DFT results

* reaction Ru(acac)2(CO)2* + H* → Ru(acac)(CO)2* + Hacac* on Ru(0001) precovered with 5.0 H per nm², 1.59 nm² cell, Hacac: acetylacetone (enol), acac: acetylacetonate: harmonic transition-state theory on r2SCAN+rVV10//rev-vdW-DF2 (remark: the same calculation in rev-vdW-DF2 missed its lab check on clean surfaces' barriers; the search may have missed a lower arrangement of the layer; only an estimate, as no saddle converged; may be too fast, as any rise to the separated fragments isn't counted) log10 of the forward rate constant in s⁻¹ (200 °C, per site at unit coverages) -2.5, log10 of the forward rate constant in s⁻¹ (300 °C, per site at unit coverages) 0.4, log10 of the forward rate constant in s⁻¹ (400 °C, per site at unit coverages) 2.4
* reaction Mo(N(CH3)2)* → Mo* + N(CH3)2* on Mo(110) precovered with 10.7 O per nm², 1.12 nm² cell: harmonic transition-state theory on rev-vdW-DF2 (remark: this method missed its lab check on clean surfaces' barriers; the layer rearranges into a higher form than its reference, and a lower one may exist; the layer has a lower arrangement that the search missed; the barrier may be too high, as the path starts above the reactants' lowest state) log10 of the forward rate constant in s⁻¹ (200 °C) -3.0, log10 of the forward rate constant in s⁻¹ (300 °C) -0.2, log10 of the forward rate constant in s⁻¹ (400 °C) 1.8